First-principles data

## protolysis transition state (MoBr4 + CH3CH(CH3)OH → Mo(CH3CH(CH3)O)Br3 + HBr, gas phase), on the S = 1 surface
ωB97X-D3(BJ) results
r_Mo–Br (breaking bond): 2.75 Å
Mayer bond order (MBO) of the Mo–Br bond being broken: 0.52
r_H–O (breaking bond): 1.41 Å
Mayer bond order (MBO) of the H–O bond being broken: 0.20
length of the developing molybdenum–oxygen bond: 1.91 Å
Mayer bond order of the forming Mo-O bond: 0.80